{"formula": "Ni(tmeda)Cl2* + AlH2* -> Ni(tmeda)Cl* + AlH2Cl* on the Al-terminated (10-11) surface of Ni2Al3", "case": "tmeda: tetramethylethylenediamine", "xc": "optB88-vdW//rev-vdW-DF2", "remark": "this method puts whole depositions too far uphill", "reaction energy with each species adsorbed separately [eV]": -0.54}
{"formula": "4-atom Co nanocluster on the (101) face of α-cristobalite SiO2 carrying 2.4 Me3SiO groups/nm² and 2.4 OH groups/nm²", "case": "lowest form found, unreacted with the surface", "xc": "r2SCAN+rVV10", "remark": "this method missed its lab check; may include a change of the surface itself; an atom lies within the surface; rests on an intact structure that is metastable against reacting with the surface; the reference is hcp Co, though this method puts fcc lower", "energy per atom above the bulk-metal reference [eV]": 2.56}
{"formula": "amorphous multicomponent oxide with In, Ga and Zn cations in a mole ratio of 4:1:1", "case": "O atom (bonded to 2 In, 1 Ga and 1 Zn; 3.25 Å from the defect) at interstitial H (charge +1; as a hydroxyl; nearest metals In at 2.7 Å, Zn at 2.7 Å, Zn at 2.8 Å, In at 2.8 Å and In at 2.9 Å)", "xc": "r2SCAN", "remark": "not checked against measurements; a learned potential made the glass; without the cell's charged background, about 0.2 eV higher per unit of positive charge; with the core hole its sign may differ", "O 1s BE shift (initial state only) vs. mean O BE of the defect-free film [eV]": 0.30, "O 1s binding energy shift in the initial-state approximation, relative to the same atom without the defect [eV]": 0.15}
{"formula": "single Mn atom adsorbed at an A-type, square-microfaceted step of Cu(111)", "xc": "PBEsol", "adatom energy at the step bottom relative to the terrace [eV]": -0.714}
{"formula": "bare monoclinic HfO2(001)", "case": "Cl atom (bonded to Ta, and to 2 Hf of the surface) of intact adsorbed TaCl5, coverage 0.95 per nm²", "xc": "r2SCAN on r2SCAN+rVV10 geometries", "remark": "the surface is metastable, as it has a lower form; at best metastable, as a reacted form is lower", "Bader effective charge of chlorine in the ground state [e]": -0.62, "Bader charge on core-ionised Cl, counting the hole's positive charge [e]": 0.02, "Bader electrons gained by the adsorbate upon core-hole creation (overestimates the charge transfer)": 0.19}
{"formula": "interstitial O in amorphous In-Zn-O with an In/Zn atomic ratio of 2/1", "xc": "DD-PBE0", "remark": "a learned potential made the glass; not checked against measurements, and a related check on crystals missed", "spread (1σ) of the 0/-2 defect transition level over sites [eV]": 0.18}
{"formula": "aqueous conversion of [Ba(OH)(H2O)7]⁺ (dodecahedral, singlet) to [Ba(OH)(H2O)5]⁺ (octahedral, singlet)", "case": "balanced by liquid water", "xc": "r2SCAN-D4/SMD//B3LYP-D4 with no outer waters", "remark": "not checked against measurements", "standard Gibbs energy change (ΔG°, 25 °C) [kJ/mol]": 18.2}
{"formula": "clean NiSi(010) (Pnma setting, b the shortest axis)", "case": "C atom (bonded to 2 H, C and Zn) of intact adsorbed ZnEt2, coverage 0.44 per nm²", "xc": "RPBE ΔSCF on r2SCAN+rVV10 geometries", "remark": "not checked against measurements; the thin slab distorts; the surface is metastable, as it has a lower form; at best metastable, as a reacted form is lower", "core-level C 1s binding-energy shift (relative to C bonded to 2 H, C and Zn in gaseous ZnEt2, after adding the adsorbate-free surface's work function) [eV]": -1.67}
{"formula": "Al2O3/Si(001) stack", "case": "Al atom (bonded to 4 O at 1.75 to 1.79 Å; 3.2 Å from the defect's centre; 1.7 Å into the amorphous Al2O3 from the interface) at a Si dangling bond (backed by two Si and one O) with P in place of the Si (charge -1; spin moment 1 μB; 0.8 Å into the Si from the interface) in a stack", "xc": "HSE06 ΔSCF", "remark": "atoms' shifts narrowly missed their lab check; one small model of the interface; the mean of any spin-split line; includes a wider rearrangement of the stack; the frozen core made Al's shifts 12% off in test molecules", "Al 2p binding energy shift relative to the average inside the defect-free amorphous Al2O3 [eV]": -1.36}
{"formula": "one Ta atom on free-standing monolayer 1H-MoSe2 with two neighbouring empty Se columns", "xc": "r2SCAN+rVV10", "remark": "not checked against measurements; a trap on the path costs more to leave; leaving the opening costs more", "permeation barrier across the sheet, referenced to the landing site [eV]": 0.44}
{"formula": "aluminium nitride", "sg": "P6_3mc", "case": "recoil event initiated on the aluminum sublattice, wurtzite structure, bonded to 4 N, 192-atom cell at 0 K, kicked about 3° off [0001], 3° from pointing at a bonded neighbour, on a line that passes 0.1 Å from the N atom 1.9 Å ahead", "xc": "r2SCAN molecular dynamics", "greatest distance of the primary recoil atom from its original site for an initial kinetic energy of 35.7 eV [Å]": 1.23, "greatest distance of the primary recoil atom from its original site for an initial kinetic energy of 42.8 eV [Å]": 1.32, "greatest distance of the primary recoil atom from its original site for an initial kinetic energy of 51.4 eV [Å]": 1.43, "greatest distance of the primary recoil atom from its original site for an initial kinetic energy of 61.6 eV [Å]": 1.55, "greatest distance of the primary recoil atom from its original site for an initial kinetic energy of 74 eV [Å]": 1.70, "greatest distance of the primary recoil atom from its original site for an initial kinetic energy of 88.7 eV [Å]": 1.91}
{"formula": "t-Hf0.5Zr0.5O2 (001) slab in vacuum (P42/nmc, 6 cation layers)", "case": "indexed on a 3.6 × 3.6 × 5.2 Å cell, Hf and Zr in alternate planes, with 2 × (O replaced by NH) on each face per 26 Å² cell", "xc": "r2SCAN+rVV10", "remark": "not checked against measurements; the bare film is only metastable; it may have no barrier to the lower form; sensitive to the arrangement of H; only metastable", "change in ionization potential relative to the bare film (from the bulk VBM, averaged over both surfaces) [eV]": -1.82}
{"formula": "thermal ALD of TiSi2 on Si/Ti-terminated C54-TiSi2(131) (axes a < b < c) from Ti(N(CH3)2)2Cl2, then SiHCl3, then H2", "case": "doses: 10 Pa for 2 s then 100 Pa for 10 s then 100 Pa for 10 s, with 5 s purges", "xc": "a mean-field microkinetic model on r2SCAN+rVV10//rev-vdW-DF2 (worse than guessing on published processes)", "remark": "this model missed its lab check; growth from the precursor alone may be false; the model has no sink for the precursor's carbon, so any that stays limits growth; some by-products' volatility is assumed; saturation is unsure, as dense layers rebuild the surface; no growth of TiSi2; that may be false, as this functional puts deposition too far uphill", "net Si growth per cycle at 200 °C [atoms/nm²]": 0.00, "net Ti growth per cycle at 200 °C [atoms/nm²]": 0.00, "net Si growth per cycle at 300 °C [atoms/nm²]": 0.0056, "net Ti growth per cycle at 300 °C [atoms/nm²]": 0.00}
{"formula": "ZrSiO4", "sg": "I41/amd", "case": "La on Zr's site, net spin 1 μB at charge 0 and 0 μB at charge -1", "xc": "DD-r2SCAN", "configuration-coordinate difference ΔQ between the q = 0 and q = -1 equilibrium geometries [amu^½ Å]": 3.16, "ΔR_max between charge states 0 and -1 [Å]": 0.40}
{"formula": "the first transition state in the aqueous cleavage of the Si-O bond of Si(OH)2F-OSiH3 (a cluster model of SiO2) by OH⁻", "case": "4 further explicit waters, etchant at 1 mol/L, associative path; at this point: Si-O forms and 2 H transfers", "xc": "ωB97M-V/SMD//B3LYP-D4", "Si-O Wiberg bond order (bond to the leaving group)": 0.68, "partial charge on the central Si from IAO population analysis [e]": 1.92, "q_IAO(leaving O) [e]": -1.03, "Wiberg bond index of the forming Si–O bond": 0.28}
{"formula": "La,Y-codoped polar orthorhombic (Pca2_1) HfO2 with La on 3.12% and Y on 3.12% of the cation sites and compensating vacancies on 1.56% of the O sites", "case": "stress-free, one quasi-random Hf30LaYO63 cell, uniform polarization reversal with the polar and spacer layers swapping roles", "xc": "LDA", "remark": "the same calculation in r2SCAN+rVV10 missed its lab check; another path to the same state is lower; real films switch at far lower fields", "intrinsic Ec from the steepest slope of the path (forward) [MV/cm]": 21.5, "intrinsic Ec from the steepest slope of the path (backward) [MV/cm]": 16.7}